First-principles data

Q: What does DFT (LDA) give for AlGaIn2N4 (P-42m)?
A: The calculated bandgap energy is 0.81 eV.

Q: What does AM05 give for TiZr3N4O2 (Amm2) (remark: doubtful)?
A: The conduction-band effective mass is 0.33 m_e.

Task: estimate the QSGW result for AlPS2Te2 (P1).
Answer: calculated bandgap energy 2.20 eV

Q: What does DFT (r2SCAN) give for Zn2PdAg (P4/mmm)?
A: The N(E) within ~0.2 eV of EF is 0.313 states/eV per atom, the orientationally averaged unscreened plasma frequency is 8.281 eV, the ωp (basal plane) is 8.478 eV, the ωp ∥ c is 7.874 eV, the (ρλ)_avg over directions is 8.076 10⁻¹⁶ Ω m² and the product of resistivity and electron mean free path in the ab plane is 7.904 10⁻¹⁶ Ω m².